DFT results

| crystal | case | theory | minimum stockholder (Hirshfeld) spin population at an individual C atom | maximum Hirshfeld spin population ρs(C) |
|---|---|---|---|---|
| gaseous 1-C4F8⁻ | doublet, anion of: octafluoro-1-butene | ωB97X-D3(BJ) | 0.01 | 0.51 |
| gaseous n-C4F9 | name: nonafluorobutyl radical | ωB97X-D3(BJ) | 0.01 | 0.65 |